Calculated properties

Q: What does ωB97X-D3(BJ) give for the reactant complex of the gas-phase ligand exchange NiCp(NO) + Al(CH3)3 → Ni(CH3)(NO) + Al(CH3)2Cp (singlet) (remark: spin-contaminated)?
A: The distance between the Al and C atoms that become bonded in the reaction is 3.19 angstrom and the Mayer bond order (MBO) of the Al–C bond created during the reaction is 0.10.

Q: What does ωB97X-D3(BJ) give for the gas-phase protolysis Al(CH3)(OH)Cl + H2O → Al(OH)2Cl + CH4?
A: The first reactant's reacting Al–C bond length is 1.93 angstrom, the MBO(Al–C) for the reacting bond in the first reactant is 1.13, the Al Hirshfeld charge (first reactant) is 0.61 e, the H–O interatomic distance for the bond undergoing reaction in the second reactant is 0.96 angstrom and the Mayer bond index for the H-O bond that reacts in the second reactant is 1.00.